Calculations on the MoO₂Cl₂* + H* → MoO₂Cl* + HCl* step on the (110) surface of Mo with r²SCAN+rVV10//rev-vdW-DF2 (remark: this method puts whole depositions too far uphill) yield a reaction energy for separately adsorbed reactants and products of 2.26 eV.

With optB88-vdW//rev-vdW-DF2, we obtain for RuO₃* → RuO₂* + O* on Ru(0001) (remark: this method puts whole depositions too far uphill) a reaction energy for separately adsorbed reactants and products of -0.76 eV.